Computed values

The (V_O + H_i) complex in monoclinic HfO2 in P21/c (3-coordinate O site, mean O–Hf bond length 2.08 Å, spin-only moments 0 μB (charge +1) and 1 μB (charge 0)) was studied in r²SCAN (remark: one charge is never the lowest (negative U); such values missed their lab check), where its reorganisation energy λ for q = +1, starting at the q = 0 equilibrium geometry equals 0.86 eV, its SHR in charge state +1, from the geometry of charge state 0 equals 22, its 1D effective phonon energy ħΩ, charge +1, +1/0 CCD equals 31 meV and its 1D effective phonon energy ħΩ, charge 0, +1/0 CCD equals 27 meV.
Within HSE06, a Si dangling bond (backed by two Si and one O) with added F near the interface of Hf0.5Zr0.5O2/SiO2 on Si(001) (0.5 Å into the Si from interface 4, the lower (001) face of Si against SiO2) (remark: one site in one model; shallow levels aren't counted; a lower structure may be missing) is found to have a stable charge state throughout the Si band gap of 0.00 e.